First-principles data

Task: estimate the r2SCAN+rVV10 result for the reaction GeH4(g) → GeH3* + H* (dissociative adsorption; GeH3 goes to the Ga atom and H to the Si atom) at the two atoms of one dimer (bare Si and bare Ga) on clean Si(001)-2×1 (2.36 nm² cell).
Answer: length of the new Ge-Ga bond in the product 2.42 Å and length of the new H-Si bond in the product 1.49 Å